compound	symmetry	theory	enthalpy of formation [eV per atom]
W2Co4CuNi	P4/nmm	r2SCAN	0.14